Compound & Space group & Theory & Heat of formation [eV per atom] & lab value \\
\hline
tetragonal TlCu2VS4 & P-42m, No. 111 & r²SCAN & -0.71 & - \\
tetragonal Ba2MnZn2P2O2 & I4/mmm, No. 139 & r²SCAN & -1.55 & - \\
orthorhombic CsAgSe & Cmcm, No. 63 & GGA-PBE & -0.73 & - \\
monoclinic Li5Ag5Cu2Se6 & C2, No. 5 & r²SCAN & -0.64 & - \\
cubic Ti3VN4 & Pm-3m, No. 221 & r²SCAN & -1.79 & - \\
CPNBr2 & P21 & r2SCAN+D4 & 0.10 & - \\
orthorhombic BaZrTeSe2 & Pnma, No. 62 & r2SCAN+D3 & -1.80 & - \\
cubic Rb2SiI6 & Fm-3m, No. 225 & r2SCAN+rVV10 & -0.90 & - \\
LiTiF4 & I41md & r2SCAN+rVV10 & -3.51 & - \\
orthorhombic RbPd3As2 & Cmcm, No. 63 & r2SCAN+rVV10 & -0.43 & - \\
triclinic Al2Cr2S5 & P1, No. 1 & r²SCAN & -1.07 & - \\
TaOsSi & Ima2 & GGA-PBE & -0.52 & - \\
triclinic PtSeI & P-1, No. 2 & rev-vdW-DF2 & -0.17 & - \\
orthorhombic Ta3MoCN3 & Imm2, No. 44 & r2SCAN+rVV10 & -1.09 & - \\
hexagonal WBe4C3 & P63/mmc, No. 194 & r²SCAN & -0.24 & - \\
strontianite (SrCO3) & Pnma & r2SCAN+rVV10 & -2.51 & formation enthalpy = -1218.7 kJ/mol (strontianite, 298 K) \\
Rb2NiF5 & P4/mmm & r²SCAN & -2.61 & - \\
triclinic Na2Mn2O5 & P-1, No. 2 & r2SCAN+U & -1.85 & - \\
tetragonal K2Li3InTe4 & P42/nnm, No. 134 & HSEsol & -1.05 & - \\
tetragonal Sr3Ta5O15 & P4/mmm, No. 123 & r²SCAN & -3.25 & - \\
monoclinic CsCoO2 & C2/c, No. 15 & r2SCAN+U & -1.41 & - \\
tetragonal CoNi2Pt & P4/mmm, No. 123 & r²SCAN & -0.09 & - \\
rhombohedral LuIr(BO3)2 & R-3, No. 148 & r²SCAN & -2.44 & - \\
PbBiO4 & Cmmm & r²SCAN & -0.99 & - \\
HgCl & I4/mmm & r²SCAN & -0.71 & formation enthalpy = -265.22 kJ/mol for Hg2Cl2 (298 K) \\
Ca2Sc2CAs2 & I4/mmm & r²SCAN & -1.24 & - \\
Y3GaC & Pm-3m & r²SCAN & -0.60 & - \\
trigonal BiMnRuO6 & P312, No. 149 & r²SCAN & -1.50 & - \\
tetragonal YFe4Ge2 & P42/mnm, No. 136 & r²SCAN & -0.27 & - \\
orthorhombic Pb2(IO3)F3 & Aem2, No. 39 & r2SCAN+rVV10 & -1.58 & - \\
tetragonal germanium diphosphide & P-421m, No. 113 & r²SCAN & -0.01 & - \\
Mg2Ni3O5 & C2/m & r²SCAN & -1.89 & - \\